Calculations on Fe2Pd2Pt [Immm, No. 71] with r2SCAN yield an asymmetry parameter of the electric field gradient at Pd of 0.13.
Calculations on YAu11In [C2/m, No. 12] with r2SCAN yield an asymmetry parameter of the electric field gradient at Y of 0.11.
With r2SCAN, we obtain for TaPd4Au3 [C2/m, No. 12] an asymmetry parameter of the electric field gradient at Ta of 0.33.
Calculations on CaAgAuZn2 [Imm2, No. 44] with r2SCAN yield an asymmetry parameter of the electric field gradient at Ag of 0.18.
With r2SCAN, we obtain for La2ScAu2 [P4/mbm, No. 127] an asymmetry parameter of the electric field gradient at La of 0.57.
Calculations on Sr2RhAu [P21/m, No. 11] with r2SCAN yield an asymmetry parameter of the electric field gradient at Rh of 0.11, a principal EFG component Vzz at the Au site of 22.5 ×10²¹ V/m², an asymmetry parameter of the electric field gradient at Au of 0.77, an Au quadrupolar coupling magnitude of 297 MHz and a max. NQR freq. (Au) of 162 MHz.
Calculations on LaIrCd [Cmcm] with r2SCAN yield an asymmetry parameter of the electric field gradient at La of 0.52, a principal EFG component Vzz at the Ir site of 24.2 ×10²¹ V/m² and an asymmetry parameter of the electric field gradient at Ir of 0.80.
With r2SCAN, we obtain for La2Au3Ge5 [Ibam] an asymmetry parameter of the electric field gradient at La of 0.18.